formula & symmetry & system & theory & remark & result & measured \\
\hline
BaMg2PtAg & Fmm2 & - & HSEsol & - & electronic density of states near the Fermi level (within about 0.4 eV) 0.376 states/eV per atom & - \\
Zn2TiO4 & P4322 & - & PBEsol & - & enthalpy of formation -2.17 eV per atom & formation enthalpy -1649.8 kJ/mol (tetragonal, 298 K) \\
(100) LaIrPdGa2 surface & P4/nmm & 6.4 Å film & PET-OMAD-S (machine-learned potential) & - & γ_surf 1.16 J/m^2 & - \\
(001) Ti2ZnO surface & Cmcm & 8.2 Å film & r2SCAN & - & γ_surf 1.53 J/m^2 & - \\
Cd3Hg3S5Te & Cm & neutral vacant sulfur site (Va(S)) (site 3 of 3), 36-atom cell & PBEsol & - & calculated largest gap near EF 0.857 eV; calculated gap between the highest occupied and lowest unoccupied levels 0.857 eV & - \\
LiGeBiTe3 & P3m1 & neutral vacant lithium site (Va(Li)), 24-atom cell, from the pure elements & HSE06 & doubtful: it includes the strain energy of another functional's geometry & formation enthalpy 2.10 eV & - \\
(10-10) hexagonal cadmium(II) selenide surface & - & 7.5 Å film & vdW-DF2 & - & electron affinity χ 4.60 eV & CdSe (wurtzite, P63mc): electron affinity 4.95 eV (300 K) \\
YNi4Sb2 & P42/mnm & neutral Sb vacancy, 28-atom cell & PBEsol & - & electronic density of states near the Fermi level (within about 0.4 eV) 0.811 states/eV per atom & - \\
(100) Au4GaSnSb2 surface & I4/mmm & 14.0 Å film & HISS & doubtful & electronic density of states near the Fermi level (within about 0.2 eV) 0.401 states/eV per atom & - \\
NiSe & P-3m1 & sheet, 2 layers & LDA & - & cleaving energy 0.28 J/m^2 & - \\
PtPdV6Si4 & Pm & - & PBEsol & - & enthalpy of formation -0.48 eV per atom & - \\
In2Ga3PSb4 & Cm & neutral Sb vacancy (next to 3 Ga and 1 In), 30-atom cell, from the pure elements & PET-OMat-S+D3(BJ) (machine-learned potential) & - & formation enthalpy 1.88 eV & - \\
Cu2ZnTiS4 & Pmn21 & - & WC & doubtful: it includes the strain energy of another functional's geometry & enthalpy of formation -0.77 eV per atom & - \\
NiAgCu5 & R3m & (11-20) surface, 3.9 Å film & PBEsol & - & γ_surf 1.77 J/m^2 & - \\
rhombohedral BaBiO3 & R-3 & Sr substituting for Bi (site 2 of 2), 1 in 8 & r2SCAN & - & lattice parameter a 6.185 Å; c-axis length 14.98 Å; average distance from the dopant site to its 6 nearest neighbors 2.390 Å; relative change in mean atomic volume -0.246 % & - \\
Zn6S5Se & C2 & (100) surface, 5.7 Å film & HSE06 & - & mean nearest-neighbour (NN) spacing 2.299 Å; separation of the film's two opposite outermost atomic planes 4.075 Å; closest atom–atom distance 2.265 Å & - \\
CuAg2InP2O8 & C2/m & - & PBEsol & - & V/N 12.1 A^3/atom & - \\
(001) Al5S8 surface & F-43m & 14.7 Å film & PBEsol & - & electronic density of states near the Fermi level (within about 0.2 eV) 0.406 states/eV per atom & - \\
MnFeHfSi2 & I-4m2 & - & PBEsol & - & enthalpy of formation -0.64 eV per atom & - \\
Mo3VSe7Te & P3m1 & S substituting for Se (site 4 of 7), 1 in 21 & rVV10 & - & electronic density of states near the Fermi level (within about 0.4 eV) 0.240 states/eV per atom; spin polarization near the Fermi level -20.85 %; cell spin magnetic moment 2.728 μ_B; maximum local spin moment 0.874 μ_B & - \\
La2Zn2In & P4/mbm & neutral interstitial lanthanum (La(i)), 30-atom cell, from the pure elements & PBEsol & - & formation enthalpy 1.76 eV & - \\
strontium orthogermanate & I4/mmm & neutral vacant strontium site (Va(Sr)), 35-atom cell, from the pure elements & PET-OMat-S (machine-learned potential) & - & formation enthalpy 7.79 eV & - \\
AuCu5Ga2 & I4/mmm & neutral Au-on-Ga antisite, 32-atom cell & r2SCAN & - & electronic density of states near the Fermi level (within about 0.4 eV) 0.290 states/eV per atom & - \\
Ra2GeO4 & I4/mmm & - & r²SCAN+D3(BJ) & - & V/N 15.8 A^3/atom & - \\
(010) AgAl3 surface & Pmmn & 8.0 Å film & optB88-vdW & doubtful: it includes the strain energy of another functional's geometry & γ_surf 1.04 J/m^2 & - \\
NbRu2Ni & P4/mmm & hafnium incorporated on the niobium sublattice (Hf(Nb)), 1 in 8 & r2SCAN & - & electronic density of states near the Fermi level (within about 0.4 eV) 0.800 states/eV per atom & - \\
Rb2LiAs & Cmcm & (010) surface, 8.2 Å film & PBEsol & - & mean nearest-neighbour (NN) spacing 2.822 Å; separation of the film's two opposite outermost atomic planes 7.555 Å; closest atom–atom distance 2.384 Å & - \\
(10-10) Ca4Pt3Ag surface & R-3m & 4.3 Å film & r2SCAN & - & electronic density of states near the Fermi level (within about 0.2 eV) 0.408 states/eV per atom & - \\
ordered PbSnSe0.5Te1.5 & P1 & neutral vacant tellurium site (Va(Te)) (site 1 of 3), 32-atom cell & HSE06 & - & calculated largest gap near EF 0.260 eV; calculated gap between the highest occupied and lowest unoccupied levels 0.260 eV & - \\
Ti4Ni4Ge3Si5 & Pm & Pt substituting for Ni (site 1 of 4), 1 in 8 & r²SCAN+rVV10 & - & electronic density of states near the Fermi level (within about 0.4 eV) 0.596 states/eV per atom & - \\
Bi2WO6 & P42/mnm & neutral Bi-on-W antisite, 36-atom cell, from the pure elements & HSE06 & doubtful: it includes the strain energy of another functional's geometry & formation enthalpy 6.45 eV & - \\
Na4InBr5 & I4/m & (100) surface, 19.2 Å film & PBEsol & - & ionization potential (IP) 4.20 eV & - \\